W2C [P-31m], dissolved Sc, rich limits set by the pure elements or spontaneous vacancies, ignoring other compounds
functional: RPBE on r2SCAN geometries
remark: the same calculation in r2SCAN missed its lab check
Q (V_W mechanism, equilibrium, W-rich, from the most stable site): 4.44 eV
activation energy for W-vacancy-mediated diffusion at equilibrium under C-rich conditions, referenced to the most stable site: 4.39 eV

hexagonal CW [#187], tin impurity atoms dissolved, rich limits from the elemental reference phases or the onset of spontaneous vacancy formation, neglecting secondary compound phases
functional: PBEsol on r2SCAN geometries
remark: the same calculation in r2SCAN missed its lab check
Q (V_W mechanism, equilibrium, W-rich, from the most stable site): 10.10 eV
activation energy for W-vacancy-mediated diffusion at equilibrium under C-rich conditions, referenced to the most stable site: 9.61 eV